HSE06 hybrid DFT predicts that Zn2V3O8 [P-1] has a calculated E_g (direct) of 2.63 eV. r2SCAN meta-GGA predicts that SrMg2Ti2O7 [Imm2] has a shortest Ti–O distance of 1.81 Å, a shortest Mg–O distance of 2.00 Å and a shortest Sr–O distance of 2.68 Å. r²SCAN+rVV10 gives Na2CaNpCl8 [P2/m] a shortest Np–Cl distance of 2.59 Å, a shortest Ca–Cl distance of 2.61 Å and a shortest Na–Cl distance of 2.66 Å. r2SCAN meta-GGA predicts that Sr2AgAuO4 [C2/m] has a band gap pressure coefficient of -7.5 meV/GPa, a calculated V(dE_g/dV) of 0.69 eV, a calculated hydrostatic deformation potential of the lowest direct gap (dE/d ln V) of -1.11 eV and a K of 91.3 GPa. r2SCAN meta-GGA gives Ba4SrInGa5 [P-6m2] a N_5d(E_F) of Ba in states/(eV·Ba atom) of 0.40, a N_4d(E_F) of Sr in states/(eV·Sr atom) of 0.45, a N_5s(E_F) of In in states/(eV·In atom) of 0.014, a N_5p(E_F) of In in states/(eV·In atom) of 0.75, a N_4s(E_F) of Ga in states/(eV·Ga atom) of 0.016 and a N_4p(E_F) of Ga in states/(eV·Ga atom) of 0.36. r²SCAN+rVV10 gives AgIn5Te8 [F-43m] an ε_2^inter(0.5 eV) of 2.1, an ε_2^inter(0.75 eV) of 1.9, an ε_2^inter(1 eV) of 3.1, an ε_2^inter(1.25 eV) of 4.0, an ε_2^inter(1.5 eV) of 4.3 and an ε_2^inter(2 eV) of 5.5. r2SCAN meta-GGA gives Rb2K3TlF6 [C2/m] an electric field gradient V_zz at Rb of -1.84 ×10²¹ V/m², an EFG asymmetry parameter η at the Rb site of 0.40, a magnitude of the Rb quadrupole coupling constant of 5.94 MHz, a highest Rb NQR frequency of 3.05 MHz, an electric field gradient V_zz at Tl of -2.31 ×10²¹ V/m² and an EFG asymmetry parameter η at the Tl site of 0.38. r²SCAN+U predicts that RhMoO4 [I41md] has a paramagnetic Curie temperature θ_p of 8.6 K.